| Formula | Space group | Case | Theory | Result |
|---|---|---|---|---|
| YGa2AlN4 | Pmm2 | - | SevenNet-0 (machine-learned potential) | formation energy -0.88 eV/atom |
| TlGa4AlP6 | P3m1, no. 156 | - | HSE | bulk modulus B 82 GPa |
| MgScInAl | Pmmm, no. 47 | - | HSE12s | V/N 20.3 Å^3/atom |
| InPS3Se | P1 | -1.5% uniaxial strain along [001] | evGW@r²SCAN | calculated band-gap energy 3.83 eV |